Calculated properties

HSE06 gives the Y–Zr complex (Y$_\text{Al}$–Zr$_\text{Al}$) in w-AlN (charge -1, spin 1, about Cs symmetry, nucleus: Al with 4 N at 1.86 to 1.94 Å, 3.31 Å from the atom with the most spin) (remark: sensitive to the k-mesh) a ²⁷Al quadrupolar coupling constant of 5.79 MHz, an EFG asymmetry parameter η of 0.59, a net unpaired spin inside the atomic Voronoi polyhedron of 0.007 electrons, a s-orbital spin population in the atom's PAW sphere of 0.001 electrons, a PAW-sphere p spin population of the atom of 0.002 electrons and an integrated d spin density inside the atomic PAW sphere of 0.001 electrons.